| Crystal | Symmetry | Case | Functional | Remark | Result |
|---|---|---|---|---|---|
| TiMo4Cr3N8 | P3m1 | at 8 GPa | r²SCAN | - | average DOS within approximately ±0.4 eV of the Fermi level 0.519 states/eV per atom |
| YAl3B2N6 | P3m1 | - | PBE | doubtful: it relaxed to a cell whose proportions differ from the given one's by over 8% | average DOS within approximately ±0.4 eV of the Fermi level 0.402 states/eV per atom |
| HfTi7Si7Ge | Pm | +3% biaxial strain in the (001) plane | PBE | - | average DOS within approximately ±0.4 eV of the Fermi level 0.447 states/eV per atom |
| AuCuSn2 | P-31m | - | PBE+D3(BJ) | - | average DOS within approximately ±0.4 eV of the Fermi level 0.350 states/eV per atom |
| Hf3TaSi8 | C222 | - | PBE | - | average DOS within approximately ±0.4 eV of the Fermi level 0.250 states/eV per atom |
| TaW2MoS8 | Pmm2 | +4.5% shear strain between [100] and [001] | PBE+D3(BJ) | - | average DOS within approximately ±0.4 eV of the Fermi level 0.220 states/eV per atom; ΔE vs. the undeformed cell 9.749 meV atom⁻¹; τ 3.960 GPa |
| HgTe5 | Pmna | - | PBEsol | doubtful | average DOS within approximately ±0.4 eV of the Fermi level 0.480 states/eV per atom |
| In2Al4NSb5 | P3m1 | at 3 GPa | PBEsol | - | average DOS within approximately ±0.4 eV of the Fermi level 0.160 states/eV per atom |
| CoNi4Si10 | R-3m | +2% uniaxial strain along [0001], other dimensions held | PBEsol | - | average DOS within approximately ±0.4 eV of the Fermi level 0.242 states/eV per atom; ΔE vs. the undeformed cell 4.503 meV atom⁻¹; uniaxial stress (+ tensile, − compressive) 5.420 GPa |
| TiPdSi2 | Pmc21 | +1% biaxial strain in the (010) plane | PBE | - | average DOS within approximately ±0.4 eV of the Fermi level 0.551 states/eV per atom; ΔE vs. the undeformed cell 1.438 meV atom⁻¹; mean in-plane normal stress in the tension-positive convention 1.462 GPa |
| Al2B2N3As | P3m1 | on the lattice of Al2B2N3P | PBE+D3(BJ) | - | average DOS within approximately ±0.4 eV of the Fermi level 0.098 states/eV per atom |
| ReAl6 | Cmcm | +2.4% uniaxial strain along [100] | PBE | - | average DOS within approximately ±0.4 eV of the Fermi level 0.245 states/eV per atom |
| ordered In0.5Ga0.5Sb | C222 | +4.5% shear strain between [010] and [100] | PBEsol | - | average DOS within approximately ±0.4 eV of the Fermi level 0.413 states/eV per atom; ΔE vs. the undeformed cell 3.318 meV atom⁻¹; τ 0.939 GPa |
| Cs4PF | Pmn2_1 | - | PBEsol | - | average DOS within approximately ±0.4 eV of the Fermi level 0.314 states/eV per atom |
| In7CCl12 | R-3 | - | r2SCAN+D4 | - | average DOS within approximately ±0.4 eV of the Fermi level 0.172 states/eV per atom |
| NbW3Se8 | Pm | - | r²SCAN | - | average DOS within approximately ±0.4 eV of the Fermi level 0.334 states/eV per atom |